| Crystal | Case | Method | Remark | Result |
|---|---|---|---|---|
| bare GaAs(110) | surface Ga atom (bonded to 3 As, and to O of the adsorbate; 0.5 Å below the adsorbate-free surface's top heavy atom) beside intact adsorbed HCOOH, coverage 0.74 per nm² | PBEsol ΔSCF on r2SCAN+rVV10 geometries | its lab check passed, but had no case like this | Ga 2p3/2 CLS relative to the substrate component 0.20 eV |
| In2O3(111) (bixbyite, hydroxylated, bridging OH: 3.4 nm⁻²) | Ga atom (in C4H10Ga; bonded to 2 C, and to 2 O of the surface) of the adsorbed product of the step O-H* + GaEt3 → O-GaEt2* + C2H6, coverage 0.56 per nm² | PBEsol ΔSCF on r2SCAN+rVV10 geometries | not checked against measurements; the product may have lower forms | ΔEB(Ga 2p3/2) referenced to Ga bonded to 3 C in gas-phase Ga(C2H5)3 -1.86 eV |
| pristine (010) facet of β-phase Ga2O3 | surface Ga atom (bonded to 3 O, and to N of the adsorbate; 0.2 Å below the adsorbate-free surface's top heavy atom; one of 2 alike) beside the adsorbed product of the step Hf(NMe2)4 → Hf(NMe2)3* + NMe2*, coverage 0.73 per nm² | PBEsol ΔSCF on r2SCAN+rVV10 geometries | its lab check passed, but had no case like this; the surface is metastable, as it has a lower form; the product may have lower forms | Ga 2p3/2 CLS relative to the substrate component 0.08 eV |
| amorphous InGaZnO4 with 6.9 OH per nm² | surface Ga atom (bonded to 3 O, and to N of the adsorbate; 1.0 Å below the adsorbate-free surface's top heavy atom) beside reacted Zr(NEtMe)4 (turned into C12H33N4Zr (with H from the slab, on Ga and O)), coverage 0.43 per nm² | r2SCAN ΔSCF on r2SCAN+rVV10 geometries | its lab check passed, but had no case like this; one small patch, and a learned potential made the glass; the surface is metastable, as it has a lower form; other products may be lower | Ga 2p3/2 CLS relative to the substrate component 0.11 eV; ΔBE_initial(Ga 2p3/2) vs. substrate peak -0.05 eV; final-state contribution to the Ga 2p3/2 core-level shift relative to the substrate peak 0.16 eV |